Simulation summary

* BiVO4 (space group C2): r2SCAN shifted to the HSE06 gap direct absorption edge (α = 1 μm⁻¹) 4.43 eV, calculated optical absorption onset relative to E_g 0.16 eV, direct absorption edge (α = 10 μm⁻¹) 4.82 eV, optical absorption coefficient for vertical transitions at a wavelength of 589 nm 0.00 per μm, ideal solar cell efficiency η (thickness L = 0.5 μm, direct absorption) 0.0 %
* CeTlI4 (space group #12): r2SCAN+rVV10 shifted to the HSE06 gap direct absorption edge (α = 1 μm⁻¹) 3.77 eV, calculated optical absorption onset relative to E_g 1.13 eV, direct absorption edge (α = 10 μm⁻¹) 5.20 eV, optical absorption coefficient for vertical transitions at a wavelength of 589 nm 0.00 per μm, ideal solar cell efficiency η (thickness L = 0.5 μm, direct absorption) 0.5 %